Formula; System; Method; Remark; Core-level O 1s binding energy (from the Fermi level, calibrated to one measured line) [eV]
clean (0001) surface of ruthenium; "O atom (in C9H10O3Ru; bonded to C, and to Ru of the surface) of reacted tricarbonyl(2,3-dimethylbutadiene)ruthenium (split into C8H10O2Ru (on Ru) and CO (on Ru)), adsorbed at a surface density of 0.99 × 10¹⁴ per cm²"; r2SCAN ΔSCF on r2SCAN+rVV10 geometries; "its lab check passed, but had no case like this; other products may be lower"; 530.59